Calculated properties

Ti5Se4 (I4/m), +1.5% biaxial strain in the (001) plane
functional: r²SCAN+D3(BJ)-ATM
DOS within ~0.2 eV of EF: 0.750 states/eV per atom